{"formula": "PdNiGeSi", "sg": "Pmn21", "case": "(010) surface, 5.7 Å film", "xc": "r2SCAN", "remark": "doubtful: it includes the strain energy of another functional's geometry", "surface energy per unit area [J/m²]": 1.40}